Computed values

Task: estimate the PBE0-D3(BJ) result for the gas-phase reaction IrCp(CO)(PF3) → IrCp(PF3) + CO.
Answer: Ir-L bond length in the reactant (L = leaving ligand, bound through C) 1.841 angstrom, Wiberg-Mayer bond order to the leaving group (total) 1.15, reciprocal of the compliance constant of the bond that breaks 449 N/m, Bader fragment charge of the leaving ligand before dissociation -0.20 e and electronic dissociation energy to unrelaxed fragments 337 kJ/mol